Simulation summary

compound; space group; case; method; remark; result
reaction H2* → 2 H* on Mo(110) precovered with 1.1 PhEt per nm²; -; 1.75 nm² cell, PhEt: ethylbenzene; harmonic transition-state theory on optB88-vdW//rev-vdW-DF2; "the same calculation in rev-vdW-DF2 missed its lab check on clean surfaces' barriers; it may split as it lands"; "log10 of the forward rate constant in s⁻¹ (200 °C) 12.9; log10 of the forward rate constant in s⁻¹ (300 °C) 12.9; log10 of the forward rate constant in s⁻¹ (400 °C) 13.0"
alpha-Ga2O3; R-3c; interstitial Cr; DFT-r2SCAN; a lower state may be missing; "unpaired electrons (charge +6) 0.0; unpaired electrons (charge +5) 1; unpaired electrons (charge +4) 2; unpaired electrons (charge +3) 3; unpaired electrons (charge +2) 2; local moment on the Cr atom (charge +5, in its PAW sphere) 1.07 μB"
Cl-covered Si(100)-p(2×1) with all dimers doubly occupied (one Cl per dimer Si); -; "Cl atom (bonded to Al; one of 3 alike) of intact adsorbed AlCl3, adsorbed at a surface density of 0.85 × 10¹⁴ per cm²"; r2SCAN+rVV10; -; "bond length Cl-Al 2.08 Å; height above the adsorbate-free surface's top heavy atom 2.4 Å"
Al replacing N in the TiN(001) / a-HfO2 / TiN(001) stack; -; interface 1, 2.6 Å from the electrode's outer plane, site bound to 5 Ti, 8.6×10¹³ /cm²; LAK; "one site in one model; the defect moves or rebonds away from this site; includes a wider rearrangement of the stack; only its sign was checked against measurements"; shift of the electron barrier (positive if the effective work function rises) -0.07 eV